gaseous VCl3(NHMe), name: trichloro(methylamido)vanadium; ωB97M-V without VV10//ωB97X-D3(BJ) (remark: not checked against measurements); mean static electronic polarizability: 15.5 Å³
amorphous SiO<sub>2</sub> with 4.1×10¹⁴ OH/cm², reaction [C7H17NO2Si]H* + MoO2Cl2 → [C7H17NO2Si]MoO2Cl* + HCl at a full inhibitor layer of (3-aminopropyl)triethoxysilane (bound by APTES + H* → SiC7H18NO2* + C2H6O; 1.4 per nm²), less one molecule per cell,, A = 1.45 nm² per cell; rev-vdW-DF2//r2SCAN+rVV10 (remark: not checked against measurements; one patch of a glass that a learned potential made; the slab has a lower form); transition-state energy (relative to the separated reactants): 0.29 eV; activation barrier (from the adsorbed state): 1.22 eV; reaction energy (from the separated reactants to the adsorbed products): 0.14 eV; reaction energy (from the separated reactants to the separated products): 0.41 eV
initially bare Si0.5Ge0.5(100), with buckled dimers (p(2×2)), after adsorbing 3.3 HCl per nm², removal of one surface atom as SiCl(g), surface area of 1.23 nm² per cell; r2SCAN+rVV10 (remark: not checked against measurements; an upper bound; one random arrangement of the alloy); removal energy (at the easiest site found, with any ligands taken from the surface): 5.77 eV
gaseous TiCl(NH2), name: amidochlorotitanium; ωB97M-V//ωB97X-D3(BJ) (remark: not checked against measurements); vertical ionization energy: 7.39 eV; adiabatic ionization energy: 7.18 eV; vertical electron affinity: 0.76 eV; adiabatic electron affinity: 0.88 eV; anion vertical detachment energy: 0.91 eV